When NbGa (Cmcm) is calculated with r2SCAN meta-GGA, the atomic volume is 16 Å3/atom.
We ran r2SCAN+rVV10 on La2Cu (I4/mcm) and found that its calculated band gap is 0.0 eV.
When ScAuTe2 (R-3m) is calculated with r2SCAN meta-GGA (remark: without LO-TO splitting), the highest Γ-point phonon frequency is 250 cm⁻¹.
We ran rVV10 on Tl4O4Cl2IBr (Fmm2) and found that its formation energy is -0.8 eV per atom.